Calculated properties

orthorhombic carbon dioxide (CO₂) (C222₁) | DFT-PBE | density 2.991 g/cm³ | mean distance to the nearest neighbour 1.392 Å | lattice constant a 3.941 Å | lattice constant b 7.230 Å | lattice constant c 6.859 Å | mean distance from the C site to its 4 nearest neighbours 1.401 Å; vs expt.: CO2 (solid, Pa-3): density 1.565 g/cm³ (193 K)
HfZrMo2C4 (C2/m), -2.4% biaxial strain in the (001) plane, other dimensions held | MACE-MPA-0 (machine-learned potential) | energy relative to the unstrained cell 34.23 meV/atom | mean in-plane stress, positive in tension -21.28 GPa
WGe2 (I4/mmm) | DFT-PBEsol | density of states within about 0.2 eV of the Fermi level 0.279 states/eV per atom | mean Fermi velocity 4.681 10⁵ m/s
trigonal elemental selenium (P3₂21) | PBE+D3(BJ) | density 5.373 g/cm³ | mean distance to the nearest neighbour 2.444 Å | lattice constant a 4.059 Å | lattice constant c 5.131 Å | shortest distance from Se to another atom 2.444 Å; vs expt.: density 4810 kg/m³ (grey), a = 4.36, c = 4.95 Å (gray, 298 K)